Q: What does DFT (r2SCAN) give for an O atom (bonded to 4 In; 2.77 Å from the defect) at an O vacancy holding one H (charge -1; as H on metal; the missing O was bonded to 3 In and 1 Zn; nearest metals In at 1.9 Å, In at 2.1 Å, In at 2.6 Å, Zn at 2.7 Å and In at 2.9 Å) in non-crystalline In-Zn oxide of metal composition In:Zn = 2:1 (remark: such values missed their lab check; a learned potential made the glass; it may ionize in a larger cell; metals trap two of the electrons, and in HSE06 such forms are almost never as stable as charge +1)?
A: The quadrupole coupling C_Q of ¹⁷O is -2.00 MHz and the field-gradient asymmetry η is 0.36.

Q: What does HSE06 on r2SCAN geometries give for an O atom (bonded to 2 In and 1 Ga; 3.37 Å from the defect) at interstitial H (charge +1; as a hydroxyl; nearest metals Ga at 2.4 Å, Ga at 2.4 Å, In at 2.8 Å, In at 2.9 Å and Ga at 3.0 Å) in non-crystalline In-Ga oxide of metal composition In:Ga = 1:1 (remark: such values missed their lab check; a learned potential made the glass; includes a lasting rearrangement of the glass)?
A: The quadrupole coupling C_Q of ¹⁷O is 4.50 MHz.

Task: estimate the DFT (r2SCAN) result for an O atom (neighbours Ga at 1.82 Å (which has 4 O), Ga at 1.94 Å (4 O), Ga at 1.95 Å (4 O); 1.69 Å from the defect) at an O vacancy (charge +2; the missing O was bonded to 2 Ga and 1 Zn; nearest metals Ga at 1.9 Å, Ga at 2.1 Å, Zn at 2.5 Å, Ga at 3.4 Å and Ga at 3.5 Å) in non-crystalline Ga-Zn oxide of metal composition Ga:Zn = 2:1 (remark: such values missed their lab check; a learned potential made the glass).
Answer: quadrupole coupling C_Q of ¹⁷O 7.10 MHz and field-gradient asymmetry η 0.16

Task: estimate the LAK on r2SCAN geometries result for an O atom (bonded to 3 Ga; 3.42 Å from the defect) at interstitial H (charge +1; as a hydroxyl; nearest metals Ga at 2.5 Å, Ga at 2.5 Å, Ga at 2.6 Å, Ga at 2.8 Å and Ga at 2.8 Å) in Ga2O3 (amorphous) (remark: such values missed their lab check; a learned potential made the glass; the sign means little, as η is near 1).
Answer: quadrupole coupling C_Q of ¹⁷O -4.53 MHz

Q: What does LAK on r2SCAN geometries give for an O atom (bonded to 2 In and 2 Zn; 3.43 Å from the defect) at an O vacancy (charge +2; the missing O was bonded to 1 In, 2 Ga and 1 Zn; nearest metals Zn at 2.4 Å, Ga at 2.5 Å, In at 2.8 Å, Ga at 2.9 Å and Ga at 3.5 Å) in amorphous In-Ga-Zn-O (In:Ga:Zn = 3:2:1) (remark: such values missed their lab check; a learned potential made the glass; the sign means little, as η is near 1)?
A: The quadrupole coupling C_Q of ¹⁷O is 2.74 MHz.

Q: What does DFT (r2SCAN) give for an O atom (bonded to 2 In and 1 Ga; 3.73 Å from the defect) at an O vacancy (charge +2; the missing O was bonded to 2 In and 1 Ga; nearest metals Ga at 1.7 Å, In at 2.1 Å, In at 2.3 Å, In at 3.2 Å and Ga at 3.3 Å) in amorphous In-Ga-Zn-O (In:Ga:Zn = 3:1:1) (remark: such values missed their lab check; a learned potential made the glass)?
A: The quadrupole coupling C_Q of ¹⁷O is 5.78 MHz and the field-gradient asymmetry η is 0.61.

Q: What does HSE06 on r2SCAN geometries give for an O atom (of a hydroxyl; neighbours Ga at 1.86 Å (which has 4 O), Ga at 1.90 Å (4 O); H at 0.999 Å; 1.0 Å from the defect) at interstitial H (charge -1; as a hydroxyl; nearest metals Ga at 2.4 Å, Ga at 2.5 Å, Ga at 2.5 Å, In at 2.9 Å and Ga at 3.2 Å) in non-crystalline In-Ga oxide of metal composition In:Ga = 1:2 (remark: such values missed their lab check; a learned potential made the glass; metals trap two of the electrons, and in HSE06 such forms are almost never as stable as charge +1)?
A: The quadrupole coupling C_Q of ¹⁷O is 6.64 MHz and the field-gradient asymmetry η is 0.46.

Task: estimate the HSE06 on r2SCAN geometries result for an O atom (bonded to 2 Ga and 1 Zn; 2.86 Å from the defect) at interstitial H (charge -1; as a hydroxyl; nearest metals Ga at 2.3 Å, Zn at 2.4 Å, Zn at 2.6 Å, Zn at 2.7 Å and Zn at 3.0 Å) in non-crystalline Ga-Zn oxide of metal composition Ga:Zn = 1:2 (remark: such values missed their lab check; a learned potential made the glass; metals trap two of the electrons, and in HSE06 such forms are almost never as stable as charge +1; includes a lasting rearrangement of the glass).
Answer: quadrupole coupling C_Q of ¹⁷O 5.64 MHz